{"compound": "the reaction RuCl2(CO)3* + AlH3* → RuCl(CO)3* + AlH3Cl* on Al-terminated RuAl(100)", "method": "harmonic transition-state theory on r²SCAN+rVV10//rev-vdW-DF2", "remark": "the same calculation in rev-vdW-DF2 missed its lab check on barriers; no saddle, as the path falls straight to the products", "log10 of the forward rate constant in s⁻¹ at 200 °C, per site at unit coverages": 9.6, "log10 of the forward rate constant in s⁻¹ at 300 °C, per site at unit coverages": 10.1, "log10 of the forward rate constant in s⁻¹ at 400 °C, per site at unit coverages": 10.4, "log₁₀(k_−1/s⁻¹), reverse step, per site with θ = 1 for each reacting adsorbate, T = 300 °C": 0.7}
{"compound": "a-In–Ga–Zn–O with cation ratio In:Ga:Zn = 3:1:2", "system": "Zn atom (neighbours O at 1.90, 1.91 and 2.04 Å; H at 1.68 Å; nearest metal Zn at 2.92 Å; 1.68 Å from the defect) at an O vacancy holding one H (charge -1; as H on metal; the missing O was bonded to 3 In and 1 Zn; nearest metals Zn at 1.7 Å, In at 2.1 Å, In at 2.4 Å, In at 2.5 Å and In at 3.5 Å)", "method": "r²SCAN ΔSCF", "remark": "not checked against measurements; a learned potential made the glass; it may ionize in a larger cell; metals trap two of the electrons, and in HSE06 such forms are almost never as stable as charge +1; without the cell's charged background, about 0.2 eV higher per unit of positive charge", "Zn 2p binding energy relative to the average for zinc in the defect-free film [eV]": 0.21}
{"compound": "bare Ru(0001)", "system": "reaction HfCl4 → HfCl3* + Cl* at a full inhibitor layer of methanesulfonic acid (bound by MeSO3H → CH3SO3* + ½ H2; 5.7 per nm²), less one molecule per cell,, 1.57 nm² cell, gas at 10 Pa", "method": "transition-state theory on optB88-vdW//r²SCAN+rVV10", "remark": "not checked against measurements; a lower path may exist; a product has no bond to the surface, and might desorb; from a constrained structure, not a true saddle; includes a rearrangement of the surface; the inhibitors move aside, over an unknown barrier; the product can fall back, so it assumes a further step that takes 1 s; the top may be a constrained point on the way into the layer; with estimated vibrations", "log10 of the net rate per site in s⁻¹ at 150 °C, ignoring competing reactions": -4.1, "log10 of the net rate per site in s⁻¹ at 250 °C, ignoring competing reactions": -3.1, "log10 of the net rate per site in s⁻¹ at 350 °C, ignoring competing reactions": -2.9}
{"compound": "the reaction Ta(C2H5)Cl4* + H* → TaCl4* + C2H6* on Al-terminated Al3Ta(110)", "method": "harmonic transition-state theory on optB88-vdW//rev-vdW-DF2", "remark": "the same calculation in rev-vdW-DF2 missed its lab check on barriers; the program warned about an electronic state", "log₁₀(k_−1/s⁻¹), reverse step, per site with θ = 1 for each reacting adsorbate, T = 300 °C": -3.9}
{"compound": "hydroxylated (1̄11) face of monoclinic-phase HfO₂ bearing 2.3 terminal and 2.3 bridging OH groups per square nanometer", "system": "Cl atom (bonded to 2 F, and to O of the surface) of intact adsorbed ClF3, coverage 0.76 per nm²", "method": "r²SCAN+rVV10", "remark": "partly dissociated, with a bond stretched by over 18%; at best metastable, as a reacted form is lower", "Cl–F bond length [Å]": 1.76, "Cl–O(surf) bond length [Å]": 1.85, "height relative to the topmost heavy atom of the surface before adsorption [Å]": 0.7}
{"compound": "Zr_Mo defect in a free-standing 2H-MoSe₂ monolayer", "method": "dielectric-dependent range-separated hybrid r²SCAN", "remark": "such values missed their lab check", "trap level E_t − E_v (+/0) [eV]": 0.24, "trap depth E_c − E_t (+/0) [eV]": 2.20, "vacuum-referenced (+1/0) charge transition level [eV]": -5.75, "trap level E_t − E_v (0/-) [eV]": 1.00, "trap depth E_c − E_t (0/-) [eV]": 1.44, "vacuum-referenced (0/-1) charge transition level [eV]": -4.99}
{"compound": "splitting of a free SiHBr₃ molecule into neutral SiHBr₂ and Br fragments", "method": "B2GP-PLYP-D3(BJ)//ωB97X-D3(BJ)", "remark": "not checked against measurements", "bond dissociation energy (BDE) at 0 K [eV]": 3.83}
{"compound": "reaction Ti(CH3)2Cp2* → Ti(cyclo[CCHCHCHCH])(CH3)2(Cp)* + H* on Al-terminated Al3Ti(110) precovered with 2.7 CH3CH(CH2)CH3 per nm²", "system": "1.87 nm² cell", "method": "harmonic transition-state theory on r²SCAN+rVV10//rev-vdW-DF2", "remark": "the same calculation in rev-vdW-DF2 missed its lab check on clean surfaces' barriers; the barrier may be too high, as the path starts above the reactants' lowest state; may be too fast, as any rise to the separated fragments isn't counted", "log10 of the reactive uptake coefficient at 300 °C, excluding site blocking by the layer": -11.6}
{"compound": "isolated Li⁰–Lu⁰ atom pair", "system": "lowest electronic state found, head-on collision, by centre-of-mass energy", "method": "scalar-relativistic CCSD(T)", "remark": "not checked against measurements", "apsis of the collision at 1 eV [Å]": 1.960, "apsis of the collision at 3 eV [Å]": 1.648, "apsis of the collision at 10 eV [Å]": 1.299, "apsis of the collision at 30 eV [Å]": 1.022, "apsis of the collision at 100 eV [Å]": 0.739, "apsis of the collision at 300 eV [Å]": 0.526}
{"compound": "hydroxylated α-cristobalite SiO₂(101) with 4.9 single silanols per nm²", "system": "reaction O-Sn(NMe2)3* + NH2 → O-Sn(NMe2)2(NMeCH2)* + NH3 (hydrogen abstraction by a radical; following O-H* + Sn(NMe2)4 → O-Sn(NMe2)3* + HNMe2; the grafted Sn is bonded to one O of the surface), 1.63 nm² cell", "method": "transition-state theory on r²SCAN+rVV10", "remark": "not checked against measurements; a lower path may exist; depends on whether the radical takes a hydrogen bond", "log10(rate/s⁻¹) per free site from the gas at 1 Torr, 100 °C": 4.8, "log10(rate/s⁻¹) per free site from the gas at 1 Torr, 200 °C": 4.4, "log10(rate/s⁻¹) per free site from the gas at 1 Torr, 300 °C": 4.2, "log10(rate/s⁻¹) per free site from the gas at 1 Torr, 400 °C": 4.1}
{"compound": "4H-carborundum", "system": "Zn atom occupying a Si lattice site, 4H polytype, charge 0, spin 1, on the hexagonal site of Si, about Cs symmetry", "method": "PBEsol on HSE06 geometries", "remark": "such values missed their lab check; not corrected for spin contamination; values under 150 MHz may be the supercell's", "ZFS parameter D (spin-spin only) [MHz]": 1489, "magnitude of the zero-field splitting parameter E (spin-spin contribution only) [MHz]": 21}
{"compound": "moly disilicide", "space_group": "#139", "system": "C11b structure, in shear on (001) along [100], other stresses relaxed", "method": "r²SCAN", "frequency of the softest non-translational phonon mode in a small supercell under 21% shear strain (negative values denote imaginary modes) [THz]": 0.73}
{"compound": "gaseous Mg(acac)2(PH3)", "system": "acac: acetylacetonato", "method": "PBE0-D3(BJ)", "permanent dipole moment [D]": 0.97, "HOMO level [eV]": -6.51, "calculated ΔE_HOMO-LUMO [eV]": 5.33, "zero-point correction [kJ mol⁻¹]": 660.2, "entropy at 298 K and standard pressure [J/(mol K)]": 650, "harmonic wavenumber of the strongest infrared band [cm^-1]": 1654}
{"compound": "α-aluminum(III) oxide", "system": "F atom occupying an O lattice site, charge +1, atom: Al with 5 O at 1.83 to 1.95 Å and 1 F at 1.94 Å, 1.9 Å from the defect", "method": "r²SCAN ΔSCF", "remark": "such values missed their lab check, which had only other elements", "Al 2p binding energy shift with respect to the pristine bulk [eV]": 0.79, "initial-state term of ΔE_B(Al 2p) (defective minus perfect crystal) [eV]": 0.75, "screening contribution to the Al 2p binding-energy shift with respect to the pristine crystal [eV]": 0.04}
{"compound": "reduced-density amorphous InGaZnO₄ (ρ = 4.75 g cm⁻³)", "system": "O atom (bonded to 2 In and 2 Zn; 2.84 Å from the defect) at an O vacancy holding two H (charge +2; as one H on metal and a hydroxyl; the missing O was bonded to 1 In and 3 Zn; nearest metals Zn at 1.9 Å, In at 1.9 Å, Zn at 2.0 Å, Zn at 3.1 Å and Zn at 3.2 Å)", "method": "LAK on r²SCAN geometries", "remark": "such values missed their lab check; a learned potential made the glass", "¹⁷O quadrupolar coupling constant C_Q [MHz]": 1.96}
{"compound": "Y-doped wurtzite AlN with Y on 33.3% of cation sites", "system": "(0001) film at -2% biaxial strain, one quasi-random Al32Y16N48 cell, single domain", "method": "r²SCAN+rVV10", "remark": "this method missed its lab check", "d33,f along the film normal [pm/V]": 6.40}